r2SCAN+rVV10 run on Pb adatom on free-standing graphene with a divacancy having 4 edge C atoms substituted by N, adsorption minimum, periodically repeated 70-atom sheet finished: work function (on the atom's side) = 3.91 eV
rev-vdW-DF2 run on an adlayer of BH on W(110), 1.14 nm² cell finished: work function (20.2 per nm²) = 4.77 eV, mean Bader charge per adsorbate (20.2 per nm²) = -0.30 e, work function (23.7 per nm²) = 4.83 eV, mean Bader charge per adsorbate (23.7 per nm²) = -0.25 e
rev-vdW-DF2 run on atomic H adlayer on the Si-terminated ZrSi2(021) surface (c < a < b), cell cross-section 0.92 nm^2 finished: work function (8.7 per nm²) = 4.49 eV, mean Bader charge per adsorbate (8.7 per nm²) = -0.62 e, work function (13.1 per nm²) = 4.51 eV, mean Bader charge per adsorbate (13.1 per nm²) = -0.62 e, work function (17.5 per nm²) = 4.39 eV, mean Bader charge per adsorbate (17.5 per nm²) = -0.61 e
PBEsol on rescaled r2SCAN geometries run on osmium (#194), free-standing 1.65 nm diameter [10-10] nanowire, 72 atoms in one repeat length (remark: this method missed its lab check on elements' work functions) finished: work function = 4.99 eV
rev-vdW-DF2//r2SCAN+rVV10 run on initially clean RuAl(110) after adsorption of 4.0 Cl atoms per nm², 1.00 nm^2 surface supercell (remark: r2SCAN+rVV10 missed its lab check on level shifts; r2SCAN+rVV10's magnetism here may be an artefact) finished: work function = 5.09 eV, change in work function from the unmodified surface = 0.16 eV
r2SCAN+rVV10 run on pseudomorphic V/Rh(100), 1 ML coverage finished: work function = 3.96 eV, shortest distance from the first layer to substrate Rh = 2.54 Å, Bader charge per atom of the first layer = 0.66 e, magnitude of the top layer's Hirshfeld spin moment per atom = 2.53 μB, top layer's d-band centre relative to the Fermi level = 0.39 eV
RPBE//r2SCAN+rVV10 run on initially bare NiAl(110), after adsorbing 1.1 I per nm², 0.92 nm² cell (remark: r2SCAN+rVV10 missed its lab check on level shifts) finished: work function = 4.38 eV, change in work function from the unmodified surface = -0.24 eV
PBEsol on rescaled r2SCAN geometries run on TaN (P-6m2), free-standing 0.57 nm diameter [10-10] nanowire, 12 atoms per repeat, as Ta6N6 (remark: this method missed its lab check on elements' work functions; counted from a Fermi level inside its gap; run without spin, though it may be magnetic) finished: work function = 3.69 eV
r2SCAN run on titanium nitride (#225), free-standing 0.59 nm diameter [100] nanowire, modeled as a periodic Ti6N6 cell of 12 atoms (remark: this method missed its lab check on elements' work functions) finished: work function = 2.59 eV
r2SCAN+rVV10 run on W single atom on defective free-standing graphene with one C vacancy, adsorption minimum, periodically repeated 71-atom sheet finished: work function (on the atom's side) = 3.59 eV
RPBE on rescaled r2SCAN geometries run on rhodium aluminide (#221), free-standing 0.63 nm thick (110) film, slab of 3 atomic layers, ordered O adlayer (8 atoms/nm²) on the top surface (remark: this method missed its lab check on elements' work functions) finished: work function (mean of the top and bottom faces) = 5.18 eV
rev-vdW-DF2 run on NH3 adlayer on Si-terminated RhSi(011), MnP structure type, axes chosen so that b < a < c, cell cross-section 1.58 nm^2 (remark: at best metastable in rev-vdW-DF2) finished: work function (5.1 per nm²) = 1.91 eV, mean Bader charge per adsorbate (5.1 per nm²) = -0.12 e
rev-vdW-DF2 run on adlayer of Cp on Ni/Si-terminated NiSi(010) (axes b < a < c), cell cross-section 1.16 nm^2 finished: work function (0.9 per nm²) = 4.35 eV, mean Bader charge per adsorbate (0.9 per nm²) = -1.74 e, work function (1.7 per nm²) = 3.83 eV, mean Bader charge per adsorbate (1.7 per nm²) = -1.57 e, work function (2.6 per nm²) = 3.64 eV, mean Bader charge per adsorbate (2.6 per nm²) = -1.49 e
r2SCAN run on molybdenum (#229), free-standing 1.12 nm thick (110) film, slab of 5 atomic layers, ordered N adlayer (7.1 atoms/nm²) on the top surface (remark: this method missed its lab check on elements' work functions) finished: work function (mean of the top and bottom faces) = 5.09 eV
RPBE on rescaled r2SCAN geometries run on scandium trialuminide (#221), free-standing 0.72 nm thick (110) film, 5-layer slab, Al-terminated on both sides (remark: this method missed its lab check on elements' work functions) finished: work function = 4.02 eV
PBEsol on rescaled r2SCAN geometries run on iridium monosilicide (#62), free-standing 0.44 nm diameter [100] nanowire, modeled as a periodic Ir3Si3 cell of 6 atoms (remark: this method missed its lab check on elements' work functions; partly reconstructed from the ideal cut) finished: work function = 4.61 eV
r2SCAN+rVV10 run on pseudomorphic Cu/W(110), 1 ML coverage finished: work function = 4.44 eV, shortest distance from the first layer to substrate W = 2.54 Å, Bader charge per atom of the first layer = -0.18 e, magnitude of the top layer's Hirshfeld spin moment per atom = 0.00 μB, top layer's d-band centre relative to the Fermi level = -2.57 eV
RPBE on rescaled r2SCAN geometries run on dimolybdenum nitride (#141), free-standing 0.46 nm diameter [100] nanowire, modeled as a periodic Mo4N2 cell of 6 atoms (remark: this method missed its lab check on elements' work functions; run without spin, though it may be magnetic) finished: work function = 3.38 eV
rev-vdW-DF2 run on an adlayer of atomic F on Si/Ti-terminated C54-TiSi2(131) (axes a < b < c), 1.11 nm² cell (remark: the surface itself rearranges; lies above a mixture of thinner and denser layers in rev-vdW-DF2) finished: work function (14.5 per nm²) = 6.06 eV, mean Bader charge per adsorbate (14.5 per nm²) = -0.81 e
rev-vdW-DF2 run on an adlayer of SiH on Ni(111), 0.85 nm² cell finished: work function (1.2 per nm²) = 5.06 eV, mean Bader charge per adsorbate (1.2 per nm²) = 0.57 e, work function (4.7 per nm²) = 4.55 eV, mean Bader charge per adsorbate (4.7 per nm²) = 0.53 e, work function (7.1 per nm²) = 4.35 eV, mean Bader charge per adsorbate (7.1 per nm²) = 0.50 e
rev-vdW-DF2 run on atomic Cl adlayer on Rh(211), cell cross-section 1.07 nm^2 finished: work function (0.9 per nm²) = 5.37 eV, mean Bader charge per adsorbate (0.9 per nm²) = -0.39 e, work function (3.7 per nm²) = 5.69 eV, mean Bader charge per adsorbate (3.7 per nm²) = -0.37 e, work function (5.6 per nm²) = 5.68 eV, mean Bader charge per adsorbate (5.6 per nm²) = -0.36 e
PBEsol run on cobalt (#225), free-standing 0.61 nm diameter [110] nanowire, 7 atoms in one repeat length (remark: this method missed its lab check on elements' work functions) finished: work function = 4.51 eV
PBEsol on rescaled r2SCAN geometries run on MoSi2 (I4/mmm), free-standing 1.13 nm thick (110) film, 5 atomic layers, with 5.6 F atoms/nm² adsorbed in an ordered layer on the top face (remark: this method missed its lab check on elements' work functions) finished: work function (mean of the top and bottom faces) = 4.87 eV
rev-vdW-DF2 run on an adlayer of Cp on Co/Si-terminated CoSi2(110), 1.62 nm² cell (remark: the surface itself rearranges) finished: work function (3.1 per nm²) = 3.55 eV, mean Bader charge per adsorbate (3.1 per nm²) = -1.65 e